First-principles data

Calculations on ZnMnBaP in P4/nmm with r2SCAN+rVV10 yield a largest sphere-integrated spin magnetisation of 3.59 μB.